r2SCAN run on CaYPd8B2 (P-31m), neutral Va_Pd center (12-fold site), pure-element reservoirs, 36-atom supercell finished: E_f = 1.66 eV
PBEsol run on Fe2Co2PtNi (P-3m1), (10-10) facet, t_film = 14.0 Å finished: DOS near E_F (about ±0.2 eV) = 0.784 states/eV per atom, spin polarization near the Fermi level = -54.09 %, max. atomic spin moment m_s = 2.946 μB
rev-vdW-DF2 run on InSeF (C2/m), two-dimensional crystal, 1-layer slab finished: ionization energy = 6.36 eV
r2SCAN run on Zr3NbO (R-3m), F_O center, 1 of 7 replaced finished: DOS near E_F (about ±0.4 eV) = 0.788 states/eV per atom
r2SCAN run on VSnO2 (R-3m) finished: DOS near E_F (about ±0.4 eV) = 0.414 states/eV per atom, spin polarization near the Fermi level = 78.42 %, max. atomic spin moment m_s = 1.660 μB
HSE12s run on GaAl3BAs5 (Imm2), (100) facet, t_film = 7.7 Å finished: CBM depth below vacuum = 4.37 eV
HSE06 run on Pt2S3Se, neutral Va_S center (site 1 of 3) in a sheet, pure-element reservoirs, 36-atom supercell finished: E_f = 2.09 eV
MACE-MPA-0 (machine-learned potential) run on LaPd5Ag2 (I4/mmm) finished: bulk modulus B_0 = 101 GPa
HSE06 run on ScAgSe2 (P2_12_12_1), (100) facet, t_film = 9.9 Å finished: calculated E_g = 1.86 eV
r2SCAN run on Sc4AgZn (P4/mmm), Cd_Zn center, 1 of 4 replaced finished: DOS near E_F (about ±0.4 eV) = 1.292 states/eV per atom
r2SCAN+D3(BJ)-ATM run on MgCuAs (P3m1) finished: DOS near E_F (about ±0.2 eV) = 0.111 states/eV per atom
r2SCAN+rVV10 run on Ni2PtF8 (C2/m), (001) facet, t_film = 12.5 Å (remark: not the ground state) finished: max. atomic spin moment m_s = 1.742 μB
r2SCAN run on VNbMo2O10 (P4mm), neutral Va_O center (next to 1 Mo and 1 V), pure-element reservoirs, 28-atom supercell finished: E_f = 2.94 eV
PBEsol run on TiNb2Ru3 (P4/mmm), (110) facet, t_film = 10.7 Å finished: DOS near E_F (about ±0.2 eV) = 0.928 states/eV per atom
PBEsol+DMFT run on BaCaSrFeO6 (I-4) finished: largest lasting magnetic moment of any d shell in the paramagnetic regime = 2.392 μB, largest equal-time local magnetic moment of any d shell = 2.814 μB
PBEsol run on TiRhAl5 (P4/mmm) finished: DOS near E_F (about ±0.4 eV) = 0.403 states/eV per atom